Calculated properties

crystal  symmetry  functional  result
TiMn2O4  No. 62  Boltzmann equation in r2SCAN+U  relative contribution of phonon coherences to the lattice thermal conductivity at 300 K (BTE, r2SCAN+U) 27.13 %; mean fractional linewidth ⟨Γ/ω⟩ at T = 300 K from the r2SCAN+U phonon Boltzmann equation 5.27 %
MnMg2F6  No. 162  Boltzmann equation in r2SCAN+U  relative contribution of phonon coherences to the lattice thermal conductivity at 300 K (BTE, r2SCAN+U) 5.05 %; mean relative phonon linewidth at 300 K (r2SCAN+U) 1.7 %
TiFeSbO6  No. 102  Boltzmann equation in r2SCAN+U  relative contribution of phonon coherences to the lattice thermal conductivity at 300 K (BTE, r2SCAN+U) 4.19 %; mean fractional linewidth ⟨Γ/ω⟩ at T = 300 K from the r2SCAN+U phonon Boltzmann equation 1.66 %
CuCa2O3  No. 71  Boltzmann equation in r2SCAN+U  relative contribution of phonon coherences to the lattice thermal conductivity at 300 K (BTE, r2SCAN+U) 3.74 %; mean relative phonon linewidth at 300 K (r2SCAN+U) 2.1 %
Ni2BiBP2O10  No. 11  Boltzmann equation in r2SCAN+U  relative contribution of phonon coherences to the lattice thermal conductivity at 300 K (BTE, r2SCAN+U) 12.25 %; mean fractional linewidth ⟨Γ/ω⟩ at T = 300 K from the r2SCAN+U phonon Boltzmann equation 2.26 %
sarcopside Fe3P2O8  No. 14  Boltzmann equation in r2SCAN+U  relative contribution of phonon coherences to the lattice thermal conductivity at 300 K (BTE, r2SCAN+U) 8.86 %; mean relative phonon linewidth at 300 K (r2SCAN+U) 2.3 %
Bi2CuFeO6  R3  Boltzmann equation in r2SCAN+U  relative contribution of phonon coherences to the lattice thermal conductivity at 300 K (BTE, r2SCAN+U) 13.49 %; mean fractional linewidth ⟨Γ/ω⟩ at T = 300 K from the r2SCAN+U phonon Boltzmann equation 4.42 %
V2SiO5  Fddd  Boltzmann equation in r2SCAN+U  relative contribution of phonon coherences to the lattice thermal conductivity at 300 K (BTE, r2SCAN+U) 6.87 %; mean fractional linewidth ⟨Γ/ω⟩ at T = 300 K from the r2SCAN+U phonon Boltzmann equation 1.42 %